Simulation summary

a-InGaZnO (In:Ga:Zn = 4:2:3), O atom (bonded to 1 In, 1 Ga and 2 Zn; to 1 In, 1 Ga and 1 Zn without the defect; 2.94 Å from the defect) at an O vacancy with one H 2.2 Å away (charge -1; as H on metal; the missing O was bonded to 2 In and 2 Ga; the metals nearest to the vacant site are In at 1.5 Å, Zn at 1.7 Å, In at 2.3 Å, Ga at 2.8 Å and Ga at 3.7 Å) by r2SCAN meta-GGA (remark: such values missed their lab check; a learned potential made the glass; metals trap two of the electrons, and in HSE06 such forms are almost never as stable as charge +1) -> nuclear quadrupole coupling constant C_Q of ¹⁷O 3.31 MHz, EFG asymmetry parameter η 0.55
amorphous Ga-Zn oxide (Ga:Zn = 1:5), O atom (bonded to 1 Ga and 2 Zn at 1.82 to 1.97 Å) (the higher in coupling of 2 such), defect-free, quenched sample 4 by r2SCAN meta-GGA (remark: such values missed their lab check; a learned potential made the glass) -> nuclear quadrupole coupling constant C_Q of ¹⁷O 5.66 MHz, EFG asymmetry parameter η 0.11
amorphous ternary oxide containing indium and zinc in a mole ratio of 1 to 3, O atom (bonded to 3 In and 1 Zn at 2.04 to 2.25 Å), pristine, quenched model 6 by HSE06 on r2SCAN geometries (remark: such values missed their lab check; a learned potential made the glass) -> nuclear quadrupole coupling constant C_Q of ¹⁷O 2.41 MHz
amorphous ternary oxide containing gallium and zinc in a mole ratio of 1 to 1, O atom (bonded to 1 Ga and 2 Zn; 2.47 Å from the defect) at an O vacancy holding one H (charge -1; as H on metal; the missing O was bonded to 2 Ga and 2 Zn; nearest metals Ga at 1.1 Å, Ga at 1.7 Å, Zn at 2.3 Å, Zn at 2.4 Å and Zn at 3.5 Å) by r2SCAN meta-GGA (remark: such values missed their lab check; a learned potential made the glass; metals trap two of the electrons) -> nuclear quadrupole coupling constant C_Q of ¹⁷O 4.42 MHz, EFG asymmetry parameter η 0.57